formula	symmetry	method	R(450 nm) [%]	R(550 nm) [%]	R(633 nm) [%]	R(650 nm) [%]
NaCePdSe3	P2_1/m, no. 11	r2SCAN+rVV10	25	27	29	28
Li4AgCu3F12	Im-3, no. 204	r2SCAN+U	6	8	4	4
Au6Ga2Ge	C2/m	DFT-r2SCAN	70	74	76	76
Ni9AlSb2	P4/mmm, no. 123	DFT-r2SCAN	52	64	68	69